Calculated properties

| Crystal | Space group | Method | Result |
|---|---|---|---|
| RbNpS2 | P63/mmc | r2SCAN+rVV10 shifted to the HSE06 gap | 589 nm absorption coefficient due to k-conserving transitions 23 per μm |
| monoclinic CaNiOTe | P2₁/m | r2SCAN shifted to the HSE06 gap | 589 nm absorption coefficient due to k-conserving transitions 68 per μm |
| trigonal KScPuCl₆ | P-31c | r2SCAN+rVV10 shifted to the HSE06 gap | 589 nm absorption coefficient due to k-conserving transitions 7.2 per μm |
| CeScCl5 | P21/m | r2SCAN+U shifted to the HSE06 gap | 589 nm absorption coefficient due to k-conserving transitions 12 per μm |
| monoclinic Cu₂FeF₆ | P2₁/c | r2SCAN+U shifted to the HSE06 gap | 589 nm absorption coefficient due to k-conserving transitions 0.00 per μm |
| triclinic C₁₃H₃BBr₆F₂N₂S | P-1 | r2SCAN+rVV10 shifted to the HSE06 gap | 589 nm absorption coefficient due to k-conserving transitions 9.0 per μm |
| rhombohedral BaPtF | R-3m | r2SCAN shifted to the HSE06 gap + SOC | 589 nm absorption coefficient due to k-conserving transitions 21 per μm |
| triclinic C₂₈H₈F₁₀S₄ | P-1 | r2SCAN+rVV10 shifted to the HSE06 gap | 589 nm absorption coefficient due to k-conserving transitions 21 per μm |
| rhombohedral CeUO₄ | R-3m | r2SCAN+U shifted to the HSE06 gap | 589 nm absorption coefficient due to k-conserving transitions 17 per μm |
| tetragonal Fr₂CuCl₅ | I4mm | r2SCAN+rVV10 shifted to the HSE06 gap | 589 nm absorption coefficient due to k-conserving transitions 13 per μm |
| monoclinic Pu₂Cl₂F₃ | C2/m | r2SCAN shifted to the HSE06 gap | 589 nm absorption coefficient due to k-conserving transitions 33 per μm |
| monoclinic AgCuCl₄ | C2/c | r2SCAN+rVV10 shifted to the HSE06 gap | 589 nm absorption coefficient due to k-conserving transitions 27 per μm |
| 2H-MoSeS | P63mc | r2SCAN+rVV10 shifted to the HSE06 gap | 589 nm absorption coefficient due to k-conserving transitions 11 per μm |
| monoclinic Rb₂KNpS₄ | P2/m | r2SCAN+rVV10 shifted to the HSE06 gap | 589 nm absorption coefficient due to k-conserving transitions 16 per μm |
| orthorhombic K₂Te₃ (potassium tritelluride) | Pnma | r2SCAN+rVV10 shifted to the HSE06 gap | 589 nm absorption coefficient due to k-conserving transitions 23 per μm |
| CsPaIrO6 | Imma | r2SCAN shifted to the HSE06 gap | 589 nm absorption coefficient due to k-conserving transitions 35 per μm |
| monoclinic K₂In₂RuO₆ | C2/m | r2SCAN shifted to the HSE06 gap | 589 nm absorption coefficient due to k-conserving transitions 34 per μm |
| Ba3Sr3Sb2P4 | P-62m | r2SCAN+rVV10 shifted to the HSE06 gap | 589 nm absorption coefficient due to k-conserving transitions 18 per μm; theoretical maximum power conversion efficiency of a 0.5 μm thick solar cell from direct absorption 14.5 % |
| BiSc2OsO8 | Cmmm | r2SCAN shifted to the HSE06 gap | 589 nm absorption coefficient due to k-conserving transitions 43 per μm |
| Rb4KCu3F12 | I4/mmm | r2SCAN shifted to the HSE06 gap | 589 nm absorption coefficient due to k-conserving transitions 30 per μm |
| RbAuTe | Pmma | r2SCAN+rVV10 shifted to the HSE06 gap | 589 nm absorption coefficient due to k-conserving transitions 6.7 per μm |
| monoclinic AgIrF₅ | C2/c | r2SCAN shifted to the HSE06 gap | 589 nm absorption coefficient due to k-conserving transitions 4.7 per μm |
| orthorhombic K₂NiSb₂ | Cmcm | r2SCAN+rVV10 shifted to the HSE06 gap | 589 nm absorption coefficient due to k-conserving transitions 28 per μm; theoretical maximum power conversion efficiency of a 0.5 μm thick solar cell from direct absorption 20.4 % |
| Li2TaO3 | C2/m | r2SCAN shifted to the HSE06 gap | 589 nm absorption coefficient due to k-conserving transitions 13 per μm |